Computed values

ZnBeCl4 in I-4, no. 82; DFT-r2SCAN; largest squared coupling factor of the thickness-shear mode: 2.3 %; largest thin-film transverse piezoelectric coefficient e31,f: 0.16 C/m²; max. harvester FoM e31,f²/ε: 0.5 GPa
ordered Na0.25Li0.75I in Pca21, no. 29; r2SCAN+rVV10; largest squared coupling factor of the thickness-shear mode: 26.6 %; largest thin-film transverse piezoelectric coefficient e31,f: 0.46 C/m²; max. harvester FoM e31,f²/ε: 3.8 GPa
CsAsF4 in P21, no. 4; DFT-r2SCAN; largest squared coupling factor of the thickness-shear mode: 5.1 %
KBH4 in P63mc, no. 186; DFT-r2SCAN; largest squared coupling factor of the thickness-shear mode: 21.4 %
Li2HgGeO4 in I-42m, no. 121; DFT-PBEsol; largest squared coupling factor of the thickness-shear mode: 10.6 %; largest thin-film transverse piezoelectric coefficient e31,f: 0.91 C/m²; max. harvester FoM e31,f²/ε: 7.5 GPa
Sr3CdZn5O9 in Cc, no. 9; DFT-r2SCAN; largest squared coupling factor of the thickness-shear mode: 24.1 %; largest thin-film transverse piezoelectric coefficient e31,f: 1.66 C/m²; max. harvester FoM e31,f²/ε: 22.7 GPa
Zr11TiO24 in P1, no. 1; DFT-r2SCAN; largest squared coupling factor of the thickness-shear mode: 3.7 %; largest thin-film transverse piezoelectric coefficient e31,f: 2.30 C/m²; max. harvester FoM e31,f²/ε: 19.0 GPa
Sm4O4Se3 in Amm2, no. 38; DFT-r2SCAN; largest squared coupling factor of the thickness-shear mode: 41.6 %
Li2SnGeO4 in Cm, no. 8; DFT-PBEsol; largest squared coupling factor of the thickness-shear mode: 6.2 %; largest thin-film transverse piezoelectric coefficient e31,f: 0.84 C/m²; max. harvester FoM e31,f²/ε: 4.5 GPa
CaHAsO4 in P1; DFT-r2SCAN; largest squared coupling factor of the thickness-shear mode: 0.9 %; largest thin-film transverse piezoelectric coefficient e31,f: 0.15 C/m²; max. harvester FoM e31,f²/ε: 0.3 GPa
CsScO2 in I-42d; DFT-PBEsol; largest squared coupling factor of the thickness-shear mode: 3.0 %; largest thin-film transverse piezoelectric coefficient e31,f: 0.55 C/m²; max. harvester FoM e31,f²/ε: 2.5 GPa
Mg5ScAl7Si5N18 in P1, no. 1; DFT-r2SCAN; largest squared coupling factor of the thickness-shear mode: 10.0 %; largest thin-film transverse piezoelectric coefficient e31,f: 1.38 C/m²; max. harvester FoM e31,f²/ε: 18.1 GPa